[HSE06 + transition-state theory with r2SCAN prefactors] an O vacancy in amorphous In-Ga-Zn oxide (In:Ga:Zn = 3:1:2), 168-atom sample no. 2 (remark: a learned potential made the glass; not checked against measurements): E_a of defect diffusion in charge state +2, 100–400 °C = 1.44 eV, log10 of the pre-exponential factor of the diffusion coefficient in cm²/s, q = +2, from 100 to 400 °C = -2.1